the reaction Ir(EtCp)(cod)* → Ir(cyclo[CCH2CH2CHCHCH2CH2CH])(EtCp)* + H* on Ir(211) precovered with 1.1 (EtCp) per nm², 1.82 nm² cell, cod: 1,5-cyclooctadiene by r2SCAN+rVV10//rev-vdW-DF2 (remark: the same calculation in rev-vdW-DF2 missed its lab check on clean surfaces' barriers; the layer rearranges into a higher form than its reference, and a lower one may exist; an adsorbate's ring lies on the surface, and has nearly left its metal; the barrier may be far too high, as the path may not begin at the reactant's lowest pose; the search may have missed a lower arrangement of the layer) → forward barrier E_a,fwd, referenced to the adsorbed reactant 0.76 eV
N₂O* → N₂* + O* on Ru(0001) at a MeCp precoverage of 1.9 nm⁻², 1.59 nm² of surface per periodic cell by rev-vdW-DF2 (remark: this method missed its lab check on clean surfaces' barriers) → forward barrier E_a,fwd, referenced to the adsorbed reactant 0.17 eV, E_TS − E(separately adsorbed products) 2.90 eV, TS energy vs. gas-phase reactant -1.23 eV